Formula & Symmetry & System & Functional & Remark & Result \\
\hline
HfSiO4 & I41/amd & Si on Hf's site, net spin 0 μB at charge 0 and 1 μB at charge -1 & HISS & other motions may carry the capture; such barriers missed their lab check, and real ones can be far lower & nonradiative hole capture barrier in the Marcus approximation, charge state -1 before capture 1.28 eV \\
diamond cubic Si & Fd-3m & As on Si's site next to Sb on Si's site, net spin 0 μB at charge +2 and 1 μB at charge +1 & HSE06 hybrid DFT & the pair isn't bound at some charges; such barriers missed their lab check, and real ones can be far lower & activation barrier for capture of an electron at charge +2, Marcus model 0.31 eV; classical h⁺ capture barrier (CCD curve crossing, q$_{initial}$ = +1) 0.75 eV; nonradiative hole capture barrier in the Marcus approximation, charge state +1 before capture 1.87 eV \\
beta-Si$_{3}$N$_{4}$ & - & hydrogen in an interstitial position adjacent to a silicon vacancy (H$_\text{i}$–V$_\text{Si}$), overall spin moment 1 μB when the defect charge is 0, 0 μB when it is -1 & HISS & such barriers missed their lab check, and real ones can be far lower & nonradiative hole capture barrier in the Marcus approximation, charge state -1 before capture 0.11 eV \\
zinc-blende SiGe & F-43m & Cu on Si's site, an ordered alloy, net spin 1 μB at charge 0 and 0 μB at charge -1 & HISS & the spin is unsure; a lower electronic state was found; the carrier changes its orbital on the way; such barriers missed their lab check, and real ones can be far lower & nonradiative hole capture barrier in the Marcus approximation, charge state -1 before capture 0.08 eV \\
rutile TiO$_{2}$ & P4$_{2}$/mnm & substitutional gold impurity at the titanium site (Au$_\text{Ti}$), m = 1 μB (q = 0) and 0 μB (q = -1), metastable geometry for q = 0 and -1 & DD-r2SCAN & one charge is never the lowest (negative U); depends on the cell's size; the host also self-traps holes; a lower state was found; such barriers missed their lab check, and real ones can be far lower & nonradiative hole capture barrier in the Marcus approximation, charge state -1 before capture 0.26 eV \\
β-Ga$_{2}$O$_{3}$ & C2/m & substitutional molybdenum impurity at the gallium site (Mo$_\text{Ga}$), Ga site type: 6 × O at mean 2.00 Å, spin polarization 0 μB at q = +3 and 1 μB at q = +2, metastable minimum used for q = +3 & HSE06 hybrid DFT & such barriers missed their lab check, and real ones can be far lower & activation barrier for capture of an electron at charge +3, Marcus model 0.89 eV \\
A-type La$_{2}$O$_{3}$ & - & substitutional bismuth impurity at the lanthanum site (Bi$_\text{La}$), overall spin moment 1 μB when the defect charge is +1, 0 μB when it is 0 & HSE06 hybrid DFT & one charge is never the lowest (negative U); the host also self-traps holes; such barriers missed their lab check, and real ones can be far lower & nonradiative hole capture barrier in the Marcus approximation, charge state 0 before capture 0.00 eV \\
sapphire (Al$_{2}$O$_{3}$) & - & substitutional sodium impurity at the aluminum site (Na$_\text{Al}$), overall spin moment 2 μB when the defect charge is 0, 1 μB when it is -1 & DD-r2SCAN & such barriers missed their lab check, and real ones can be far lower & nonradiative hole capture barrier in the Marcus approximation, charge state -1 before capture 0.05 eV \\